First-principles data

| Crystal | Space group | Case | Theory | Remark | Result |
|---|---|---|---|---|---|
| α-aluminum(III) oxide | - | Zr–Cl complex (Zr_{Al}–Cl_{O}), charge 0, spin 1, about C1 symmetry, nucleus: Zr with 5 O at 2.11 to 2.31 Å and 1 Cl at 2.35 Å, part of the defect and with the most spin | DD-PBE0 on HSE06 geometries | hardly checked against measurements for such a metal; the ground state is unsure; much of the isotropic part may be the PAW potential's error; the isotropic part is numerically unsure by about 3 MHz; the orbital term is left out, and may be large; the isotropic part lacks core polarization | isotropic ⁹¹Zr HFCC 127 MHz |
| zinc-blende AlP | F-43m | interstitial F, charge -1, no free-carrier scattering, 1e20 defects/cm³ | r²SCAN + T-matrix and Boltzmann transport | this method missed its lab check on dopants that give free carriers; the defect's scattering is probably a little low; rough, as an atom is too loosely held to be harmonic | defect contribution to the mean phonon scattering rate at 1 THz 0.27 ns⁻¹; defect contribution to the mean phonon scattering rate at 1.5 THz 5.9 ns⁻¹; defect contribution to the mean phonon scattering rate at 2 THz 37 ns⁻¹; defect contribution to the mean phonon scattering rate at 3 THz 87 ns⁻¹; defect contribution to the mean phonon scattering rate at 4 THz 110 ns⁻¹; defect contribution to the mean phonon scattering rate at 6 THz 84 ns⁻¹ |
| Ru(CH2CHCHCH2)(CO)3* → Ru(CH2CHCHCH2)(CO)2* + CO* on CH2CHCHCH2/Ru(0001) (CH2CHCHCH2 precoverage = 1.9 nm⁻²) | - | A = 1.59 nm² | harmonic transition-state theory on optB88-vdW//rev-vdW-DF2 | the same calculation in rev-vdW-DF2 missed its lab check on clean surfaces' barriers; may be too fast, as any rise to the separated fragments isn't counted | common logarithm of the reaction probability per surface collision from the gas phase at 300 °C, layer blocking not included 0.0 |
| α-cristobalite SiO2(101) with 4.9 Cl per nm² | - | surface Si atom (bonded to 3 O, and to C of the adsorbate; 2.3 Å below the adsorbate-free surface's top heavy atom) beside reacted AlMe2Cl (split into CH3AlCl2 (with Cl from the slab, on Cl) and CH3 (on Si)), coverage 0.61 per nm² | HSE06 ΔSCF on r²SCAN+rVV10 geometries | its lab check passed, but had no case like this; other products may be lower | Si 2p3/2 core-level binding energy (CLBE, from the surface's pre-adsorption vacuum level, aligned to one measured peak) 108.23 eV; Si 2p3/2 core-level shift with respect to the substrate line -0.83 eV |
| Cl migration in bulk fcc Rh | - | - | GGA-PBEsol | the same calculation in r2SCAN missed its lab check | substitutional chlorine energy relative to the most stable chlorine state there 0.00 eV; relative stability of the Cl_Rh–V_Rh pair (energy above the most stable Cl state there) 0.79 eV; energy difference between the Cl interstitial or interstitialcy and the most stable state of Cl there 2.51 eV |
| gaseous MoH4 | - | - | ωB97X-D3(BJ) | - | dipole moment μ 0.00 D |
| Sc-doped monoclinic HfO2 (P21/c) with Sc on 6.25% of cation sites and charge-compensating vacancies on 1.56% of O sites | - | +2% biaxial strain relative to the polar phase's (111) plane, lowest-energy orientation for this phase, one Hf30Sc2O63 SQS cell | LDA | not checked against measurements | total energy relative to the ferroelectric orthorhombic (Pca2_1) film -14.2 meV per formula unit |
| pristine Mo(110) | - | C atom (in C4H11NSi; bonded to 3 H and C) of reacted SiH3(NEt2) (split into C4H11NSi (on Mo) and 2 × H (on Mo)), coverage 0.89 × 10¹⁴ cm⁻² | r²SCAN on r²SCAN+rVV10 geometries | other products may be lower | atoms-in-molecules (AIM) charge on C in the ground state 0.00 e |
| Pca2₁ ZrO2 | - | (011) film, 0% biaxial strain, homogeneous switching via the tetragonal phase | r²SCAN | not checked against measurements | polarization switching barrier 41.7 meV per formula unit; P_s along c (ΔP/2) 51.7 μC/cm² |
| rhombohedral LaAlO3 | R-3c | vanadium (V, which isn't a vacancy) on Al's site, in its lowest form at each charge | HSE06 | rough, as the host's stress is far from linear; the supercell may bias an open shell's anisotropy; not checked against measurements | lowest principal value of the defect elastic dipole, q = +1, Fermi energy at the valence-band maximum (expansion positive) 2.9 eV; intermediate principal double-force moment of the defect (elastic dipole, positive = expansive), charge +1, Fermi level at the top of the valence band 4.2 eV; highest elastic dipole principal value for the defect with charge +1, Fermi level at the top of the valence band (expansion positive) 5.3 eV |
| near-interface Si vacancy in Si4O5N2/Si(001) | - | 2.1 Å from interface 1 into the Si, bonded to 4 Si atoms | HSE06 | one site in one model; one charge is only metastable; this method missed its lab check | optical (vertical) transition level ε_opt(+2→+1) above the valence band edge of Si 0.35 eV; relaxation energy after the vertical transition from charge +2 to +1 0.49 eV; configuration-coordinate difference ΔQ between the +2 and +1 charge states 3.0 amu^½ Å |
| Zn-site-doped InGaZnO4 (R3m, Hf/(Hf + Zn) = 4 at.%, N_Hf = 4.9×10²⁰ cm⁻³) | - | periodically doped crystal, Ga and Zn segregated by layer, neutral dopants, cell held at the pristine r2SCAN size and shape, no spin-orbit interaction | LAK on r²SCAN geometries | not checked against measurements | Fermi level position above the CBM 1.091 eV |
| pre-reactive complex for the protonolysis reaction AlH(CH3)2 + PH3 → Al(CH3)2(PH2) + H2 in the gas phase | - | singlet state | ωB97X-D3(BJ) | - | interatomic distance for the H-H bond made in the reaction 3.64 angstrom; bond order (Mayer) of the H-H bond created by the reaction 0.00 |
| isolated O2 molecule on unsupported graphene perforated by a one-ring, six-atom pore | - | bound by physisorption | rev-vdW-DF2 on r²SCAN+rVV10 geometries | the molecule can also react with the sheet | magnetic moment from the integrated net spin density 2 Bohr magnetons; maximum magnitude of an atomic moment opposed to the main moment, PAW-sphere integrated 0.51 Bohr magnetons; magnitude of the largest atomic moment in its PAW sphere 0.82 Bohr magnetons |
| amorphous indium gallium zinc oxide with an atomic ratio of In:Ga:Zn = 3:2:1 | - | O atom (bonded to 2 Ga and 1 Zn; 2.56 Å from the defect) at interstitial H (charge -1; as H on metal; nearest metals Zn at 1.7 Å, Zn at 1.8 Å, Ga at 3.1 Å, Zn at 3.1 Å and Ga at 3.2 Å) | r²SCAN | not checked against measurements; a learned potential made the glass; usually not the lowest form at this charge; without the cell's charged background, about 0.2 eV higher per unit of positive charge; with the core hole its sign may differ | initial-state oxygen 1s core-electron binding energy minus its mean value in the film without defects -0.27 eV; O 1s binding energy shift in the initial-state approximation, relative to the same atom without the defect -0.36 eV |
| Ta4N5 | I4/m | migration of the C interstitial, kick-out path with C replacing lattice N, slowest axis, lying in the (001) plane | r²SCAN+rVV10 + harmonic transition-state theory on rescaled r²SCAN geometries and vibrations | not checked against measurements; most of the impurity would be trapped at vacancies, so a measured diffusivity would be lower | log₁₀[D(100 °C)/(m² s⁻¹)] -61.7; log₁₀[D(400 °C)/(m² s⁻¹)] -36.4; log₁₀[D(800 °C)/(m² s⁻¹)] -24.7; effective activation energy of diffusivity, −k_B d(ln D)/d(1/T), at 400 °C 4.20 eV; log₁₀ of the diffusivity prefactor in m²/s at 400 °C -5.0 |
| Co GB diffusion in fcc Cu (along the Σ7 (321)[-111] symmetric tilt GB) | - | - | RPBE | the same calculation in r2SCAN missed its lab check | diffusion barrier of the Co_CuV_Cu pair along [-111] 0.73 eV; diffusion barrier of the Co_CuV_Cu pair along [1-45] 0.73 eV; diffusion barrier of the Co interstitial or interstitialcy along [-111] 0.75 eV; diffusion barrier of the Co interstitial or interstitialcy along [1-45] 0.75 eV |
| bond-breaking step that turns adsorbed CH3CHCHC(CH3)O into adsorbed CH3CCHC(CH3)O plus hydrogen adatom on Co/Si-terminated CoSi2(110) | - | - | r²SCAN+rVV10//rev-vdW-DF2 | the same calculation in rev-vdW-DF2 missed its lab check | reaction barrier measured from the adsorbed reactant 0.87 eV; E_TS relative to the gas-phase reactant -1.54 eV |
| Ru-doped Σ5 (310)[001] symmetric tilt grain boundary in bcc W | - | taking the place of tungsten atoms, 3.15 solute atoms per square nanometre | r²SCAN | - | nearest-neighbor Ru-W distance (shortest) 2.50 angstrom; Bader charge of the Ru solute -0.76 e; extra boundary-normal displacement of the grains compared with the clean boundary (positive = expansion) -0.06 angstrom |
| a-Si:H with 10 at.% H (H12Si108 model) | - | one Kr atom, at one cell's bottleneck, in a ring of 11 Si atoms, centred 0.69 Å from the nearest atom of the undisturbed glass, closest contact Kr to H 2.38 Å, at the transition state | r²SCAN+rVV10 | a learned potential made the glass | highest harmonic frequency of the guest (host atoms fixed) 190 cm⁻¹; harmonic wavenumber ν̃ of the 2nd highest guest mode in a rigid glass matrix 130 cm⁻¹ |
| aluminium nitride | P6_3mc | Fe_Al at an (a+c)-type threading mixed dislocation, Burgers vector b = 1/3⟨11-23⟩, ξ ∥ [0001], glide plane (1-100), most stable core structure found, defect spacing of 10.0 Å along the dislocation line | dielectric-dependent r²SCAN hybrid on r²SCAN geometries | the same calculation in r2SCAN missed its lab check in Si; may not be converged with the cell's size | binding energy to the dislocation (positive = attractive) for a mid-gap Fermi level, charge state -1 at the core and 0 in the bulk 0.89 eV |
| CHCOH* → CCOH* + H* on Ir(100) | - | - | r²SCAN+rVV10//rev-vdW-DF2 | the same calculation in rev-vdW-DF2 missed its lab check | reaction barrier measured from the adsorbed reactant 1.11 eV; E_TS relative to the gas-phase reactant -3.65 eV |
| otherwise H-capped (11-20) surface of the 4H polytype of SiC | - | reaction Si2H6(g) → SiH3* + SiH3* (dissociative adsorption; SiH3 goes to the Si atom and SiH3 to the C atom) at two bonded surface atoms (bare Si and bare C), simulation cell of area 1.07 nm² | rev-vdW-DF2//r²SCAN+rVV10 | not checked against measurements | reactant adsorption energy (negative if bound) -0.63 eV; reaction energy ΔE (separated reactants → product) -2.35 eV |
| cluster of 2 Sb atoms on the bare RuO2(110) surface | - | most stable flat-lying geometry | GGA-PBEsol | the slab's magnetism may be an artefact | min. d(Sb–Sb), intracluster 2.91 angstrom; closest contact with a surface O atom 2.06 angstrom; net Bader charge of the cluster 1.25 e; Hirshfeld net spin population N↑ − N↓ of the cluster 0.0 Bohr magnetons; cluster/support interaction energy with the isolated cluster kept at its adsorbed geometry (positive for attraction) 4.38 eV |
| GaN(10-10), with one NH2 on each top Ga and one H on each top N, after adsorbing 4.1 HCl per nm² | - | reaction HCl(g) → HCl(surface, split or whole), 0.99 nm² cell | r²SCAN+rVV10 | not checked against measurements | mean ΔE_rxn from zero up to this coverage -1.75 eV; average reaction energy from 2.0 per nm² to this coverage -1.73 eV |
| MoS2 (2H polytype, P63/mmc) containing 5.8×10²⁰ Cl atoms per cm³ on 1.56% of its S lattice sites | - | bulk layered crystal, periodic array of neutral dopants, at the undoped r2SCAN+rVV10 lattice, a competing form, site symmetry 3m | r²SCAN+rVV10 | not checked against measurements | energy relative to the preferred form with site symmetry m 0.06 eV; mean nearest-neighbour distance of chlorine 2.520 angstrom; off-centre displacement of chlorine 0.13 angstrom; total magnetization per dopant atom 0.90 Bohr magnetons |
| wurtzite AlN with Be on 4.17% of the cation sites and Si on 4.17% of the cation sites | - | stress-free, one quasi-random Al44Be2Si2N48 cell, uniform polarization reversal through the layered hexagonal structure | HSE06 on r²SCAN+rVV10 geometries | - | theoretical E_gap (at the transition state) 4.61 eV |
| anatase-type TiO2 with Ti-site co-doping by 1 Mg and 1 W per 16 formula units | - | most stable arrangement identified, unstressed, Pmm2 (No. 25), ideal anatase frame with a ≤ b | r²SCAN+rVV10 | not checked against measurements; includes local shifts around the defects | site-averaged Ti polar displacement δ_a 0.000 angstrom; average polar shift of Ti in the b direction 0.000 angstrom; average polar shift of Ti in the c direction 0.008 angstrom; ionic dipole moment per unit volume from formal charges 1.9 μC/cm² |
| a-Al2O3/a-SiO2 stack | - | O atom (bonded to 3 Al at 1.78 to 1.80 Å; 2.3 Å from the defect's centre; 2.8 Å into the amorphous Al2O3 from the interface) at an O vacancy (charge +1; spin moment 1 μB; 2.6 Å into the amorphous Al2O3 from the interface) in a stack | PBEsol ΔSCF on HSE06 geometries | atoms' shifts narrowly missed their lab check; one small model of the interface | screening contribution to the O 1s binding-energy shift with respect to the average inside the a-Al2O3 without the defect -0.12 eV |
| reaction in water in which H2O2, acting with HCl, oxidizes the Si–Ge bond of Si(GeH3)2(OH)-GeH3 (a molecular model of SiGe) | - | 3 additional explicit water molecules, 1 M preassociated etchant, stepwise oxidation | LC-ωPBE-D3(BJ)/SMD//B3LYP-D4 | this method missed its lab check; a structure keeps a stray imaginary mode | Gibbs energy of the second transition state relative to the separated reactants (Si-O forms, Ge-O forms, Si-Ge breaks and O-O breaks, 25 °C) 122.8 kJ/mol |
| A-type lanthanum sesquioxide | - | vanadium dopant on a La site, N↑ − N↓ equivalent to 2 μB at q = 0 and 3 μB at q = -1 | HSE06 | from an extrapolated curve; such values missed their lab check | Franck–Condon relaxation energy in charge state -1 after a vertical transition from charge state 0 1.51 eV |
| AlI3 adsorbed on the mixed aluminum/cobalt-terminated (110) face of CoAl already covered with 3.3 iodine atoms per square nanometer | - | A = 0.91 nm² | RPBE//rev-vdW-DF2 | the same calculation in rev-vdW-DF2 missed its lab check on clean surfaces; an adsorbate has partly split; it may split as it lands; a ligand has nearly left the adsorbed molecule | change in adsorption energy relative to the clean surface (positive = weaker binding) 1.18 eV |